DFT-r2SCAN predicts that YRh2Si (Cmcm) has an average Bader charge of Y of 1.81 e, an average Bader charge of Rh of -1.28 e and an average Bader charge of Si of 0.76 e. DFT-HSE06 predicts that WMg3O6 (R-3) has a calculated E_gap of 4.83 eV.